We ran r2SCAN meta-GGA on tetragonal VFePd₂ intermetallic (space group P4/mmm) and found that its CIELAB lightness is 84, its a* coordinate in CIELAB color space is -1, its b* coordinate in CIELAB colour space is 1 and its metric chroma C*ab is 1. We ran r²SCAN+rVV10 on Y5HfSb6 (space group C2/m) and found that its CIELAB lightness is 71, its a* coordinate in CIELAB color space is -1, its b* coordinate in CIELAB colour space is 2 and its metric chroma C*ab is 2.